DFT results

At the MGGAC level, Cs2Rb2AuI2Cl (space group P2/m) (remark: doubtful) shows a me* of 1.15 m0.
According to mBEEF, orthorhombic HgCd3S2Se2 (space group Pmm2, No. 25) has a me* of 0.10 m0.
At the hybrid DFT (HSE06) level, trigonal RhLiCs2F6 (space group P-3m1, No. 164) (remark: doubtful) shows a me* of 6.22 m0.
According to DFT-PBEsol, cubic CsLiSO4 (lithium caesium sulphate) (space group F-43m, No. 216) has a me* of 0.58 m0.
At the DFT-PBEsol level, tetragonal Zn2Hg2MgS5 (space group I-4m2, No. 119) shows a me* of 0.12 m0.
At the DFT (r2SCAN) level, monoclinic CsHSe3 (space group P21, No. 4) shows a me* of 0.83 m0.
At the r2SCAN+D3(BJ) level, monoclinic Al2P2SeS5 (space group Cm, No. 8) (remark: doubtful) shows a me* of 0.39 m0.
According to r2SCAN+D3(BJ), rhombohedral Sn2HfS3Se3 (space group R3, No. 146) has a me* of 0.50 m0.
According to PBEsol+SOC, hexagonal AlKSi (space group P63/mmc, No. 194) has a me* of 0.34 m0.
At the DFT-PBEsol level, cubic AgSc5S8 (space group F-43m, No. 216) shows a me* of 0.60 m0.
According to vdW-DF2, rhombohedral ZnHgMg2S4 (space group R3m, No. 160) has a me* of 0.17 m0.
At the DFT (r2SCAN) level, Mg3Cd5S5Te3 (space group P3m1) shows a me* of 0.22 m0.
At the r2SCAN+D3(BJ)-ATM level, rhombohedral AgLi4Cl5 (space group R-3m, No. 166) shows a me* of 0.77 m0.
At the EV93 level, cubic PdYP (space group F-43m, No. 216) (remark: doubtful) shows a me* of 0.51 m0.
According to DFT-PBEsol, triclinic KCs3H4O4 (space group P1, No. 1) (remark: doubtful: it relaxed to a cell whose proportions differ from the given one's by over 8%) has a me* of 0.37 m0.
At the DFT-PBEsol level, cubic AlPdTiLi (space group F-43m, No. 216) shows a me* of 2.14 m0.
At the TASK level, BeZn5Se6 (space group P3m1) shows a me* of 0.19 m0.
At the BEEF-vdW level, orthorhombic TiSiC2 (space group Pmn21, No. 31) shows a me* of 0.57 m0.
At the rev-vdW-DF2 level, tetragonal SnHgNa2Se4 (space group I-4, No. 82) shows a me* of 0.18 m0.
At the r2SCAN+SOC level, GaAl2BN4 (space group Pm) shows a me* of 0.41 m0.
According to DFT-PBEsol, Mg2ZrS3O (space group Cm) (remark: doubtful) has a me* of 1.57 m0.
According to vdW-DF3-opt1, trigonal ZnGeTe2 (space group P3m1, No. 156) (remark: doubtful) has a me* of 0.20 m0.
At the DFT-PBEsol level, trigonal TlLiS (space group P3m1, No. 156) shows a me* of 0.45 m0.
According to rev-vdW-DF2, rhombohedral TlLiO (space group R-3m, No. 166) has a me* of 0.90 m0.